Simulation summary

When MoTlOCl<sub>4</sub> (C2) (uniaxial strain ∥ [001]: +3%, transverse dimensions constant) is calculated with r2SCAN+rVV10, the net spin moment is 0.14 μ_B/atom.

We ran r²SCAN on bismuth manganese trioxide (BiMnO<sub>3</sub>) (R3m) and found that its mean atomic volume is 12.6 Å3/atom.

We ran HSE on BaFeS2O8 (P-3m1) (-0.75% uniaxial strain along [0001]) and found that its mean atomic volume is 14.6 Å3/atom.

When LaZnSi (P-6m2) is calculated with DFT-LDA, the B<sub>0</sub> is 85 GPa.

When HfWTi3C5 (R3m) (at 2 GPa) is calculated with r²SCAN, the lattice parameter along the a axis is 3.103 angstrom, the unit-cell edge length c is 38.05 angstrom, the density is 8.887 g/cm³, the avg. NN distance r<sub>NN</sub> is 2.182 angstrom, the shortest Hf–neighbor distance in the first coordination shell is 2.252 angstrom and the longest Hf bond length in the first coordination shell is 2.264 angstrom.

We ran SevenNet-l3i5 (machine-learned potential) on Sn<sub>2</sub>GeC<sub>5</sub> (Imm2) (remark: doubtful: it relaxed to a cell whose proportions differ from the given one's by over 8%) and found that its formation energy from the elements is 0.96 eV per atom.

When the Mg-Ni-Cu compound Mg<sub>2</sub>NiCu (Fm-3m) is calculated with SCAN, the formation energy from the elements is -0.13 eV per atom.

When Pb2IrO4 (I4/mmm) is calculated with RPA@r2SCAN, the formation energy from the elements is -0.88 eV per atom.

When the Hf-Ir compound Hf<sub>5</sub>Ir (C2/m) is calculated with r2SCAN+D3(BJ)-ATM+SOC, the density of states within about 0.2 eV of the Fermi energy is 1.013 states/eV per atom.

We ran GGA-PBEsol on the Fe-Ir compound FeIr<sub>3</sub> (Pm-3m) (remark: not the ground state; doubtful) and found that its C44 is 297.9 GPa, its ν<sub>H</sub> is 0.224, its longitudinal sound speed in the polycrystalline material is 5.916 km s⁻¹, its aggregate shear-wave velocity V<sub>S</sub> is 3.527 km s⁻¹ and its Θ<sub>D</sub> (elastic) is 493.0 K.

We ran HSE on Sc4C3 (I-43d) (-1.6% biaxial strain in the (110) plane) and found that its calculated band gap is 0.93 eV.

When CrMg6 (Fm-3m) is calculated with revTPSS (remark: not the ground state), the calculated band gap is 0.00 eV.

We ran DD-RSH-CAM on HgSb2SeSCl2 (Cm) (+1% biaxial strain in the (100) plane) (remark: doubtful: the step to a band edge, which was taken from another method's bands, may not hold here) and found that its calculated band gap is 1.85 eV.

We ran HSE on Ag<sub>2</sub>SnSTe<sub>2</sub> (P3m1) (remark: without LO-TO splitting) and found that its top zone-centre optical mode is 211 cm^-1.

When the Zr-Ir-Al compound ZrIr<sub>6</sub>Al (P4/mmm) (+2% strain applied along the [001] axis) is calculated with r²SCAN, the mean transverse strain ε<sub>trans</sub> is -0.752 %.

When L21 ZrRu<sub>2</sub>Sn is calculated with r²SCAN, the lattice parameter along the a axis is 6.439 angstrom, the density is 10.25 g/cm³ and the avg. NN distance r<sub>NN</sub> is 2.788 angstrom.

We ran HISS on the cobalt aluminum boride Co<sub>3</sub>Al<sub>2</sub>B<sub>2</sub> (Cmmm) and found that its mean atomic volume is 9.3 Å3/atom.

We ran r²SCAN on ScGaInAlN<sub>4</sub> (Pm) and found that its B<sub>0</sub> is 170 GPa.

We ran r²SCAN on Li<sub>4</sub>Ba<sub>2</sub>SrCaP<sub>4</sub> (C2/m) (+1.5% strain applied along the [100] axis) and found that its mean atomic volume is 23.2 Å3/atom.

When V8Ag (I4/mmm) is calculated with PET-MAD-S 1.6 (machine-learned potential), the B<sub>0</sub> is 155 GPa.

We ran PET-OMat-S+D3(BJ) (machine-learned potential) on the barium zinc sulfide Ba<sub>2</sub>ZnS<sub>3</sub> (Pnma) (+1.6% biaxial strain parallel to (001)) and found that its total energy per atom referenced to zero strain is 3.286 meV per atom and its mean in-plane stress σ<sub>∥</sub> (positive = tensile) is 1.206 GPa.

We ran GGA-PBEsol on zinc-blende cobalt mononitride (-1% biaxial strain parallel to (110)) and found that its mean atomic volume is 9.3 Å3/atom.

When the scandium zirconium nitride ScZrN<sub>2</sub> (P4/mmm) is calculated with RPA@r2SCAN, the formation energy from the elements is -2.00 eV per atom.

We ran GGA-PBEsol on the sodium silver scandium chloride NaAg<sub>2</sub>ScCl<sub>6</sub> (R3) (remark: doubtful) and found that its conduction-band effective mass is 2.55 m_e.